## Mo(110) with half a monolayer of O adsorbed at three-fold hollows in a (2×1) pattern, surface Mo atom (bonded to H, O and 10 Mo; 1.1 Å below the adsorbate-free surface's top heavy atom) beside intact adsorbed SiH4, areal coverage of 0.89 per square nanometer
RPBE ΔSCF on r2SCAN+rVV10 geometries results
remark: its lab check passed, but had no case like this; at best metastable, as a reacted form is lower
Mo 3d5/2 binding energy (referenced to the Fermi level, calibrated to one measured line): 228.00 eV
Mo 3d5/2 binding energy shift relative to the substrate peak: 0.11 eV